DFT results

## interstitial B at the L1_2 Al₃Sc Σ5 (310)[001] symmetric tilt grain boundary, areal solute density 0.95 atoms/nm²
RPBE results
remark: not checked against measurements
E_seg at the most stable site vs. the same site type in bulk Al₃Sc (negative if bound): -0.92 eV